Computed values

crystal	symmetry	theory	lattice parameter a [Å]	lattice constant b [Å]	lattice parameter c [Å]	theoretical density [g cm⁻³]	nearest-neighbor distance averaged over all atoms [Å]	conventional unit-cell parameter β [°]
Y2BNBr2	Cm	PBE+D3(BJ)	6.945	3.762	9.920	4.661	2.191	94.83